DFT results

| crystal | space group | method | result |
|---|---|---|---|
| CaAgNaF4 | Imma, no. 74 | r2SCAN | nearest-neighbour bond length d(Ca–F) 2.22 angstrom; nearest-neighbour bond length d(Na–F) 2.25 angstrom; nearest-neighbour bond length d(Ag–F) 2.28 angstrom |
| LiTbGe | P-62m | r2SCAN | number of electrons in occupied 5d states per Tb atom 2.1; barycentre of the filled part of the Tb 5d band referenced to the Fermi energy -2.00 eV; number of electrons in occupied 4s states per Ge atom 1.4; barycentre of the filled part of the Ge 4s band referenced to the Fermi energy -7.98 eV; number of electrons in occupied 4p states per Ge atom 3.5; barycentre of the filled part of the Ge 4p band referenced to the Fermi energy -1.68 eV |